Within vdW-DF-cx, CuCs2F6 (Fm-3m) (-2% [111] uniaxial strain) is found to have a magnetic moment of 0.00 μB per atom.